First-principles data

Ru(CO)<sub>4</sub>* on CsCl-structured RuSi(110), Ru/Si-terminated, precovered with 5.1 Cl nm⁻², lateral cell area: 0.97 nm² / rev-vdW-DF2 (remark: the layer rearranges into a higher form than its reference, and a lower one may exist) / d<sub>min</sub>(Ru–Si), adsorbate Ru to surface Si 2.55 angstrom / shortest adsorbate-surface Ru-Ru bond length 2.86 angstrom / d<sub>min</sub>(C–Ru), adsorbate C to surface Ru 2.04 angstrom / longest Ru-C bond length in the adsorbate 2.16 angstrom / longest C-O bond length in the adsorbate 1.17 angstrom